Al3Pd2Sc3Si [P-62m, hexagonal], (10-10)-oriented surface, 18.4 Å film by PBEsol → work function Φ 3.6 eV
Bi2SnCd [I-42d, tetragonal], neutral Sn antisite on the Cd site (SnCd), 32-atom cell, from the pure elements by PBEsol (remark: doubtful) → defect formation energy 0.3 eV
MoPt8 [I4/mmm] by PBEsol → volume per atom 15 Å3/atom
Ni2HfAs2 [P-3m1, trigonal], neutral Hf antisite on the Ni site (HfNi), 30-atom cell by AM05 → density of states within about 0.4 eV of the Fermi energy 0.505 states/eV per atom
V5Cr3, (110) film, about 8 Å thick, with Fe for the outermost Cr by HSE06 → theoretical E_g 0.0 eV
HgCu2SiSe2Te2 [Aem2, orthorhombic] by r²SCANh → strong-absorption onset (α = 10 μm⁻¹) 2.026 eV, spectral reflectance at 589 nm 36.84 %, index of refraction n for 589 nm light 3.980, imaginary refractive index (589 nm) 0.636, index of refraction n for 193 nm light 2.082, imaginary refractive index (193 nm) 1.861
Hf3NbV8 [Cm], neutral H interstitial, 36-atom cell, from the pure elements by PBEsol (remark: doubtful: it relaxed to a cell whose proportions differ from the given one's by over 8%) → defect formation energy -0.9 eV
SnNiAuIn [P3m1, trigonal], neutral native Sn interstitial (Sn_{i}), 36-atom cell, from the pure elements by MACE-MPA-0 (machine-learned potential) → defect formation energy 0.8 eV
SrLa2O4 [Cmcm], Ba substituting for La, 12.5% Ba by r2SCAN → net spin magnetic moment per cell 1 μ_B
InCdAsS [R3m, rhombohedral], (11-20)-oriented surface, 10.6 Å film by HSE06 → ionization energy 5.7 eV
TiSi2 [C2/c] by r2SCAN → density of states within about 0.4 eV of the Fermi energy 0.264 states/eV per atom
chalcopyrite ZnGeP2 [I-42d], Cr substituting for Zn, 1 in 8 by r2SCAN → ΔE_sub 1.1 eV